Relaxed structures from a DFT study of these cases:
- TiI4 adsorbed on a full inhibitor layer of aniline (bound by aniline → C6H6N* + ½ H2; 4.5 per nm²) on bare TiN(100)
- the reaction TiI4 → TiI3* + I* at a full inhibitor layer of aniline (bound by aniline → C6H6N* + ½ H2; 4.5 per nm²) on bare TiN(100)
- the reaction [C6H6N]* + TiI4 → I* + [C6H6N]TiI3* at a full inhibitor layer of aniline (bound by aniline → C6H6N* + ½ H2; 4.5 per nm²) on bare TiN(100)
- TiI4 adsorbed on a full inhibitor layer of aniline (bound by aniline → C6H6N* + ½ H2; 4.5 per nm²), less one molecule per cell, on bare TiN(100)
- the reaction TiI4 → TiI3* + I* at a full inhibitor layer of aniline (bound by aniline → C6H6N* + ½ H2; 4.5 per nm²), less one molecule per cell, on bare TiN(100)
- the reaction [C6H6N]* + TiI4 → I* + [C6H6N]TiI3* at a full inhibitor layer of aniline (bound by aniline → C6H6N* + ½ H2; 4.5 per nm²), less one molecule per cell, on bare TiN(100)

They can include metastable forms and reference structures, such as a clean host or a free molecule. Learned potentials proposed many of the starting structures, and made any amorphous part.

A slab (C42H42I4N87Ti81, net moment 1 μB), relaxed in r2SCAN+rVV10 with the first 80 atoms held:
256
Lattice="13.3585 0 0 0 13.3585 0 0 0 30" pbc="T T F"
N 0 0 6
N 6.679 0 6
Ti 4.676 0.668 6
Ti 11.355 0.668 6
N 2.672 1.336 6
N 9.351 1.336 6
Ti 0.668 2.004 6
Ti 7.347 2.004 6
N 5.343 2.672 6
N 12.023 2.672 6
Ti 3.34 3.34 6
Ti 10.019 3.34 6
N 1.336 4.008 6
N 8.015 4.008 6
Ti 6.011 4.676 6
Ti 12.691 4.676 6
N 4.008 5.343 6
N 10.687 5.343 6
Ti 2.004 6.011 6
Ti 8.683 6.011 6
N 0 6.679 6
N 6.679 6.679 6
Ti 4.676 7.347 6
Ti 11.355 7.347 6
N 2.672 8.015 6
N 9.351 8.015 6
Ti 0.668 8.683 6
Ti 7.347 8.683 6
N 5.343 9.351 6
N 12.023 9.351 6
Ti 3.34 10.019 6
Ti 10.019 10.019 6
N 1.336 10.687 6
N 8.015 10.687 6
Ti 6.011 11.355 6
Ti 12.691 11.355 6
N 4.008 12.023 6
N 10.687 12.023 6
Ti 2.004 12.691 6
Ti 8.683 12.691 6
Ti 0 0 8.112
Ti 6.679 0 8.112
N 4.676 0.668 8.112
N 11.355 0.668 8.112
Ti 2.672 1.336 8.112
Ti 9.351 1.336 8.112
N 0.668 2.004 8.112
N 7.347 2.004 8.112
Ti 5.343 2.672 8.112
Ti 12.023 2.672 8.112
N 3.34 3.34 8.112
N 10.019 3.34 8.112
Ti 1.336 4.008 8.112
Ti 8.015 4.008 8.112
N 6.011 4.676 8.112
N 12.691 4.676 8.112
Ti 4.008 5.343 8.112
Ti 10.687 5.343 8.112
N 2.004 6.011 8.112
N 8.683 6.011 8.112
Ti 0 6.679 8.112
Ti 6.679 6.679 8.112
N 4.676 7.347 8.112
N 11.355 7.347 8.112
Ti 2.672 8.015 8.112
Ti 9.351 8.015 8.112
N 0.668 8.683 8.112
N 7.347 8.683 8.112
Ti 5.343 9.351 8.112
Ti 12.023 9.351 8.112
N 3.34 10.019 8.112
N 10.019 10.019 8.112
Ti 1.336 10.687 8.112
Ti 8.015 10.687 8.112
N 6.011 11.355 8.112
N 12.691 11.355 8.112
Ti 4.008 12.023 8.112
Ti 10.687 12.023 8.112
N 2.004 12.691 8.112
N 8.683 12.691 8.112
Ti 4.702 0.645 10.213
Ti 11.363 0.667 10.206
N 2.672 1.327 10.242
N 9.349 1.334 10.241
Ti 0.655 2.033 10.218
Ti 7.343 1.991 10.226
N 5.336 2.674 10.237
Ti 3.313 3.355 10.222
Ti 6.051 4.682 10.219
N 4.006 5.347 10.236
Ti 1.949 6.009 10.22
Ti 8.652 6 10.249
Ti 4.711 7.332 10.223
N 2.68 8.012 10.242
N 9.366 8.002 10.245
Ti 0.674 8.707 10.229
Ti 7.358 8.684 10.224
N 12.015 9.348 10.243
N 5.34 9.359 10.24
Ti 3.308 10.043 10.216
Ti 9.993 10.03 10.214
Ti 6.053 11.366 10.227
Ti 12.728 11.352 10.222
N 4.01 12.022 10.242
N 10.686 12.022 10.238
Ti 1.972 12.667 10.24
Ti 8.641 12.67 10.21
N 6.678 0 10.253
N 13.355 0.011 10.257
N 12.013 2.678 10.266
Ti 10.017 3.372 10.26
N 1.335 4.012 10.252
N 8.02 3.995 10.264
Ti 12.713 4.67 10.26
N 10.688 5.342 10.282
N 6.685 6.684 10.254
N 13.356 6.686 10.268
Ti 11.39 7.305 10.257
N 1.336 10.689 10.256
N 8.017 10.678 10.25
N 11.312 0.64 12.244
Ti 2.664 1.341 12.222
Ti 9.348 1.329 12.222
Ti 5.339 2.649 12.219
Ti 4.015 5.349 12.216
Ti 2.682 8.041 12.224
Ti 9.354 8.016 12.231
Ti 5.356 9.342 12.214
Ti 12.034 9.367 12.231
Ti 3.992 12.025 12.244
Ti 10.674 12.025 12.23
Ti 13.327 0.012 12.312
N 4.642 0.666 12.32
N 0.7 2.005 12.256
N 7.339 1.972 12.317
N 3.345 3.34 12.33
N 5.981 4.67 12.306
N 2.031 6.034 12.308
N 8.678 6.017 12.349
N 0.678 8.726 12.303
N 7.351 8.698 12.297
N 3.367 10.018 12.334
N 10.036 10.008 12.325
N 6.017 11.348 12.319
N 12.667 11.373 12.345
N 8.699 12.684 12.33
Ti 12.025 2.64 12.357
N 10.009 3.312 12.386
Ti 7.996 3.979 12.442
N 12.698 4.661 12.36
Ti 10.681 5.313 12.374
N 4.677 7.354 12.351
N 11.366 7.358 12.375
N 1.998 12.692 12.377
Ti 1.369 4.005 12.526
Ti 6.661 6.687 12.514
Ti 8.053 10.676 12.545
Ti 6.66 13.349 12.54
Ti 0.013 6.724 12.55
Ti 1.342 10.709 12.613
H 5.093 11.226 14.338
H 10.718 11.338 14.372
N 6.52 0.137 14.495
H 3.962 3.32 14.547
N 7.562 3.939 14.488
N 1.365 4.005 14.484
N 6.783 6.792 14.488
N 0.318 6.858 14.487
N 1.296 10.531 14.55
N 8.108 10.62 14.507
H 6.927 4.724 14.65
H 1.043 6.179 14.721
H 4.112 6.653 14.736
H 11.663 8.637 14.67
H 9.511 2.126 14.843
H 0.394 4.135 14.772
H 7.768 6.777 14.753
H 1.006 9.581 14.781
H 2.067 13.082 14.77
H 7.033 0.937 14.857
H 7.221 10.303 14.895
I 12.442 1.52 14.973
C 10.236 11.495 15.336
C 5.117 11.677 15.324
I 10.596 5.365 15.382
C 3.485 3.37 15.518
C 8.905 11.077 15.529
C 5.844 12.867 15.517
C 7.904 3.371 15.632
C 2.127 3.721 15.597
C 4.626 7.069 15.596
C 6.027 7.191 15.575
C 13.167 7.421 15.636
C 12.106 8.342 15.62
C 8.903 2.343 15.714
C 1.382 11.278 15.714
C 1.784 12.621 15.708
H 3.996 10.082 16.199
H 12.071 12.158 16.213
C 4.524 11.009 16.385
C 11.035 11.903 16.395
H 5.243 2.778 16.554
C 4.21 3.075 16.66
H 2.821 7.327 16.713
C 3.899 7.426 16.723
C 6.658 7.689 16.732
H 7.741 7.779 16.743
C 5.881 0.022 16.826
H 2.126 1.039 16.841
C 11.509 8.76 16.799
H 10.645 9.407 16.756
C 1.819 0.001 16.878
H 9.824 0.799 16.874
C 9.095 1.6 16.877
C 1.546 3.769 16.879
C 7.405 3.82 16.896
H 6.796 4.717 16.93
H 1.074 6.265 16.934
C 0.282 7.004 16.895
C 8.413 11.112 16.854
H 6.418 0.943 17.005
H 0.492 4.009 16.964
H 0.773 9.649 16.985
C 1.061 10.693 16.953
H 7.392 10.793 17.038
Ti 9.765 3.82 17.518
C 4.609 11.514 17.675
C 10.529 11.934 17.689
C 3.629 3.143 17.92
C 4.537 7.904 17.862
C 5.923 8.031 17.855
C 9.211 11.533 17.904
C 5.277 12.719 17.88
C 2.286 3.498 18.017
C 11.983 8.329 18.03
C 8.443 1.952 18.071
C 7.614 3.086 18.075
C 13.06 7.45 18.069
C 1.087 11.441 18.118
C 1.456 12.783 18.091
H 4.139 10.993 18.498
H 11.163 12.245 18.511
H 3.96 8.174 18.737
H 6.444 8.395 18.733
I 11.823 2.811 18.808
H 4.205 2.91 18.807
H 11.5 8.655 18.942
H 8.797 11.537 18.907
H 5.331 13.147 18.875
H 1.474 0.013 19
H 8.627 1.391 18.976
H 7.166 3.434 18.995
H 1.798 3.544 18.984
H 0.074 7.082 19.019
I 9.264 5.93 19.079
H 0.814 10.966 19.054

A slab (C42H42I4N87Ti81), relaxed in r2SCAN+rVV10 with the first 80 atoms held:
256
Lattice="13.3585 0 0 0 13.3585 0 0 0 30" pbc="T T F"
N 0 0 6
N 6.679 0 6
Ti 4.676 0.668 6
Ti 11.355 0.668 6
N 2.672 1.336 6
N 9.351 1.336 6
Ti 0.668 2.004 6
Ti 7.347 2.004 6
N 5.343 2.672 6
N 12.023 2.672 6
Ti 3.34 3.34 6
Ti 10.019 3.34 6
N 1.336 4.008 6
N 8.015 4.008 6
Ti 6.011 4.676 6
Ti 12.691 4.676 6
N 4.008 5.343 6
N 10.687 5.343 6
Ti 2.004 6.011 6
Ti 8.683 6.011 6
N 0 6.679 6
N 6.679 6.679 6
Ti 4.676 7.347 6
Ti 11.355 7.347 6
N 2.672 8.015 6
N 9.351 8.015 6
Ti 0.668 8.683 6
Ti 7.347 8.683 6
N 5.343 9.351 6
N 12.023 9.351 6
Ti 3.34 10.019 6
Ti 10.019 10.019 6
N 1.336 10.687 6
N 8.015 10.687 6
Ti 6.011 11.355 6
Ti 12.691 11.355 6
N 4.008 12.023 6
N 10.687 12.023 6
Ti 2.004 12.691 6
Ti 8.683 12.691 6
Ti 0 0 8.112
Ti 6.679 0 8.112
N 4.676 0.668 8.112
N 11.355 0.668 8.112
Ti 2.672 1.336 8.112
Ti 9.351 1.336 8.112
N 0.668 2.004 8.112
N 7.347 2.004 8.112
Ti 5.343 2.672 8.112
Ti 12.023 2.672 8.112
N 3.34 3.34 8.112
N 10.019 3.34 8.112
Ti 1.336 4.008 8.112
Ti 8.015 4.008 8.112
N 6.011 4.676 8.112
N 12.691 4.676 8.112
Ti 4.008 5.343 8.112
Ti 10.687 5.343 8.112
N 2.004 6.011 8.112
N 8.683 6.011 8.112
Ti 0 6.679 8.112
Ti 6.679 6.679 8.112
N 4.676 7.347 8.112
N 11.355 7.347 8.112
Ti 2.672 8.015 8.112
Ti 9.351 8.015 8.112
N 0.668 8.683 8.112
N 7.347 8.683 8.112
Ti 5.343 9.351 8.112
Ti 12.023 9.351 8.112
N 3.34 10.019 8.112
N 10.019 10.019 8.112
Ti 1.336 10.687 8.112
Ti 8.015 10.687 8.112
N 6.011 11.355 8.112
N 12.691 11.355 8.112
Ti 4.008 12.023 8.112
Ti 10.687 12.023 8.112
N 2.004 12.691 8.112
N 8.683 12.691 8.112
N 0.001 0.01 10.237
Ti 4.703 0.668 10.226
Ti 11.354 0.672 10.234
N 9.347 1.331 10.247
Ti 0.663 2.044 10.24
Ti 7.331 1.973 10.242
N 12.021 2.678 10.248
Ti 3.341 3.339 10.22
Ti 10.028 3.342 10.236
N 8.018 3.999 10.249
Ti 6.023 4.675 10.215
Ti 12.714 4.678 10.236
N 3.998 5.342 10.237
Ti 1.953 5.991 10.233
Ti 8.639 6.031 10.236
N 6.681 6.684 10.247
Ti 4.717 7.324 10.22
Ti 11.394 7.33 10.225
N 2.68 8.004 10.238
N 9.361 8.012 10.242
Ti 0.672 8.686 10.225
Ti 7.35 8.691 10.218
N 5.333 9.36 10.236
N 12.014 9.351 10.236
Ti 3.299 10.037 10.225
Ti 9.988 10.029 10.213
Ti 12.736 11.338 10.223
Ti 6.049 11.377 10.224
N 4.013 12.025 10.247
N 10.691 12.022 10.248
Ti 1.991 12.675 10.223
Ti 8.651 12.678 10.23
N 6.679 0 10.262
N 2.675 1.329 10.252
N 5.344 2.673 10.261
N 1.341 4.006 10.26
N 10.681 5.347 10.255
N -0.001 6.682 10.258
N 1.338 10.683 10.255
N 8.016 10.684 10.258
Ti 8.006 4.024 12.249
Ti 4.023 5.318 12.229
Ti 2.665 8.02 12.214
Ti 9.346 8.014 12.23
Ti 5.345 9.349 12.207
Ti 12.037 9.349 12.228
Ti 3.979 12.025 12.246
Ti 10.69 12.011 12.229
Ti 0.004 13.352 12.23
N 4.647 0.667 12.327
Ti 2.682 1.354 12.252
Ti 9.358 1.352 12.252
Ti 12.004 2.669 12.291
N 3.354 3.325 12.282
N 10.007 3.35 12.344
N 6.015 4.693 12.264
N 12.678 4.679 12.329
Ti 10.681 5.337 12.251
N 4.677 7.351 12.311
N 11.34 7.354 12.342
N 0.668 8.683 12.298
N 7.338 8.688 12.288
N 10.046 10.017 12.324
N 6.002 11.353 12.302
N 2 12.703 12.346
N 11.36 0.652 12.352
N 0.665 2.004 12.356
N 7.357 1.995 12.357
Ti 5.357 2.663 12.372
N 2.015 6.019 12.352
N 8.677 6.018 12.398
N 3.349 10.005 12.361
N 12.688 11.353 12.352
N 8.705 12.668 12.362
Ti 1.351 3.998 12.515
Ti 13.334 6.705 12.538
Ti 6.642 6.688 12.551
Ti 1.328 10.699 12.558
Ti 8.036 10.67 12.557
Ti 6.66 13.324 12.557
H 1.699 1.343 14.431
H 3.846 6.939 14.351
H 5.078 11.096 14.376
N 1.624 4.057 14.487
N 6.545 6.758 14.532
N 13.313 6.783 14.506
H 11.735 8.999 14.456
N 7.959 10.29 14.489
N 1.38 10.614 14.517
N 6.512 13.348 14.499
H 7.463 9.414 14.645
H 12.973 12.649 14.576
H 12.705 2.114 14.736
H 10.608 0.773 14.835
H 6.851 0.897 14.818
H 1.936 4.987 14.761
H 0.458 5.97 14.85
H 2.023 9.882 14.814
H 7.461 6.575 14.94
H 9.283 12.554 14.86
C 11.752 2.587 14.97
C 10.578 1.831 15.065
I 5.386 3.224 15.134
C 11.728 3.925 15.349
H 12.64 4.499 15.288
C 4.244 7.074 15.348
C 2.001 1.801 15.371
C 11.983 8.613 15.442
C 5.123 11.544 15.362
C 9.411 2.398 15.545
C 1.918 3.195 15.529
C 5.873 12.72 15.543
C 5.636 6.973 15.553
C 12.78 7.464 15.578
C 0.836 11.209 15.63
C 13.302 12.293 15.552
H 8.531 1.786 15.712
C 8.358 10.814 15.697
C 10.567 4.507 15.843
C 9.081 12.015 15.781
C 9.411 3.731 15.997
H 10.571 5.534 16.195
H 2.303 7.378 16.194
H 7.414 3.921 16.337
H 4.021 9.954 16.268
H 2.502 13.273 16.254
C 2.409 0.982 16.415
C 3.368 7.306 16.399
H 10.89 10.183 16.398
C 4.544 10.888 16.436
C 11.477 9.285 16.543
H 12.178 0.414 16.61
N 8.328 4.225 16.721
C 12.825 12.909 16.697
C 2.191 3.716 16.809
H 7.451 9.242 16.85
C 13.021 7.012 16.894
C 6.08 7.088 16.884
C 8.036 10.154 16.897
C 1.178 10.751 16.918
C 5.976 13.224 16.854
H 6.542 0.775 17.026
H 2.16 4.791 16.954
H 0.253 6.111 17.037
H 1.834 9.891 17.006
C 9.46 12.523 17.014
H 9.999 0.102 17.071
H 7.142 6.991 17.086
C 2.686 1.518 17.665
C 3.835 7.44 17.702
C 4.664 11.395 17.725
C 11.734 8.824 17.828
C 2.554 2.89 17.857
C 5.203 7.318 17.931
C 5.383 12.572 17.919
C 12.507 7.68 17.993
C 13.188 12.455 17.957
C 8.426 10.665 18.121
C 0.685 11.362 18.055
C 9.143 11.855 18.192
H 2.995 0.87 18.475
H 3.147 7.62 18.52
Ti 8.396 4.343 18.601
H 4.215 10.874 18.562
H 11.337 9.358 18.682
H 2.756 3.327 18.828
H 12.813 12.949 18.845
H 5.599 7.398 18.937
H 5.496 12.983 18.916
H 12.707 7.295 18.987
H 8.156 10.133 19.026
H 0.97 10.979 19.028
H 9.442 12.268 19.148
I 10.14 2.614 19.397
I 6.058 3.654 19.373
I 9.062 6.704 19.408
